First-principles data

Q: What does DFT-r2SCAN give for Bi3Ga5O12 (Ia-3d, no. 230)?
A: The electron polaron level below the CBM is 1.62 eV, the self-trapping energy E_ST for electrons is 0.34 eV and the E_ST (electron localised on a metal or metalloid) is 0.34 eV.

Q: What does DFT-r2SCAN give for Cs2O9Te4 (I-42d, no. 122)?
A: The electron polaron level below the CBM is 2.11 eV and the self-trapping energy E_ST for electrons is 0.58 eV.

Task: estimate the DFT-r2SCAN result for Mg2Nb2O7 (C2/m, no. 12).
Answer: electron polaron level below the CBM 2.00 eV and self-trapping energy E_ST for electrons 0.75 eV

Task: estimate the DFT-r2SCAN result for LiO6Sr3Ta (R-3c, no. 167).
Answer: electron polaron level below the CBM 1.23 eV, self-trapping energy E_ST for electrons 0.33 eV and E_ST (electron localised on a metal or metalloid) 0.33 eV